Computed values

Q: What does DFT-r2SCAN give for tetragonal Cr1 Hf2 Si2 V1 (space group P-4m2)?
A: The shear elastic modulus is 81 GPa and the Young modulus is 204 GPa.